Compound & Symmetry & Theory & Remark & Enthalpy of mixing ΔH_mix from the Fm-3m end members Fr2LuInI6 and Rb2LuInI6 [meV atom⁻¹] \\
\hline
FrRbLuInI6 & F-43m & PET-MAD-S 1.6 (machine-learned potential) & doubtful: the cell and its end members may not have kept one structure & 1.006 \\